DFT results

FeCoB2 [Imm2], on the lattice of FeRuB2 by GGA-PBEsol (remark: without LO-TO splitting) => highest phonon wavenumber at q = 0 (without LO–TO splitting) 765 cm⁻¹
K3BiSe4 [C2/m], on the lattice of Ag3BiSe4 by HSE (remark: without LO-TO splitting) => highest phonon wavenumber at q = 0 (without LO–TO splitting) 356 cm⁻¹
GeTe2 [I4/mmm], on the lattice of SnTe2 by r²SCAN+rVV10 (remark: without LO-TO splitting) => highest phonon wavenumber at q = 0 (without LO–TO splitting) 183 cm⁻¹
Bi4O7 [P-1], -1% biaxial strain in the (001) plane by r²SCAN (remark: without LO-TO splitting) => highest phonon wavenumber at q = 0 (without LO–TO splitting) 651 cm⁻¹
Cd2STe [Pmn21], at 1.5 GPa by r²SCAN (remark: without LO-TO splitting) => highest phonon wavenumber at q = 0 (without LO–TO splitting) 278 cm⁻¹
Au3Pt2 [R-3m], -2% biaxial strain in the (0001) plane by r²SCAN (remark: without LO-TO splitting) => highest phonon wavenumber at q = 0 (without LO–TO splitting) 153 cm⁻¹
WVB2 [Amm2], at 10 GPa by r²SCAN (remark: without LO-TO splitting) => highest phonon wavenumber at q = 0 (without LO–TO splitting) 757 cm⁻¹
NbCuO3 [C2/m], +2% biaxial strain in the (001) plane, other dimensions held by MACE-MPA-0+D3(BJ) (machine-learned potential) (remark: without LO-TO splitting) => highest phonon wavenumber at q = 0 (without LO–TO splitting) 852 cm⁻¹
NiBaO2 [Cmcm], +2.4% shear strain between [001] and [010] by r²SCAN (remark: without LO-TO splitting) => highest phonon wavenumber at q = 0 (without LO–TO splitting) 604 cm⁻¹
PbZrHf [P4/nmm] by r²SCAN (remark: without LO-TO splitting) => highest phonon wavenumber at q = 0 (without LO–TO splitting) 182 cm⁻¹
IrB [P6_3/mmc] by SOGGA (remark: without LO-TO splitting) => highest phonon wavenumber at q = 0 (without LO–TO splitting) 699 cm⁻¹
CuGe2As3 [Cc], on the lattice of CuSn2As3 by GGA-PBEsol (remark: without LO-TO splitting) => highest phonon wavenumber at q = 0 (without LO–TO splitting) 221 cm⁻¹
PbCa2Br6 [C2/m], +2.4% biaxial strain in the (001) plane by HSE06+D3(BJ) (remark: without LO-TO splitting) => highest phonon wavenumber at q = 0 (without LO–TO splitting) 227 cm⁻¹
Li2BaZrO4 [I-42m] by HSE (remark: without LO-TO splitting) => highest phonon wavenumber at q = 0 (without LO–TO splitting) 688 cm⁻¹
Ti3ReAu2 [P4/mmm] by r²SCAN (remark: without LO-TO splitting) => highest phonon wavenumber at q = 0 (without LO–TO splitting) 301 cm⁻¹
Al2GaIn5O12 [P1], +1% biaxial strain in the (100) plane by r²SCAN (remark: without LO-TO splitting) => highest phonon wavenumber at q = 0 (without LO–TO splitting) 711 cm⁻¹